When La2ZnO4 (Pnma) (temperature: 900, bands: hse06, doping: 19) is calculated with Boltzmann transport at a constant relaxation time (r2SCAN's bands fitted to HSE06's, with spin-orbit coupling), the n-type Seebeck coefficient S (10¹⁹ cm⁻³, 900 K, CRTA) is -369 uV/K, the electron conductivity effective mass at 900 K and a carrier concentration of 10¹⁹ cm⁻³ is 0.68 mₑ, the Nv*K* for 10¹⁹ electrons/cm³ at T = 900 K is 0.8, the doping-optimized n-type power factor at 900 K for a 10 fs scattering time is 13.5 μW/(cm K²), the maximum n-type power factor along the best axis at 900 K (τ = 10 fs) is 14.2 μW/(cm K²) and the peak σS² along the most favorable axis relative to σS² along the least favorable axis at equal n-type doping (900 K) is 1.1.